First-principles data

crystal; space group; functional; result
Li2Ag4O3; P-3m1; PBE+D3(BJ); DOS within ~0.2 eV of EF 0.476 states/eV per atom
InGa₂Al₃N₆; Cm, no. 8; PBEsol; mean N-site bond distance (CN = 4) 1.959 Å